We ran DFT (PBEsol) on the titanium manganese rhodium silicide TiMnRhSi (space group F-43m) and found that its theoretical smallest direct gap is 0.445 eV. As measured, unstrained GaAs (cubic, F-43m) has a band gap of 1.4 eV (298 K). We ran ωB97X on cubic gallium arsenide ((110)-plane biaxial strain: -1%) and found that its theoretical smallest direct gap is 5.575 eV.